DFT results

## Pd3Pt2AuIn6 (space group Immm)
r²SCAN results
remark: doubtful
ΔH$_{mix}$ relative to PdPtIn$_2$ (Fm$\bar{3}$m) and PdAuIn$_2$ (Fm$\bar{3}$m): -2.657 meV atom⁻¹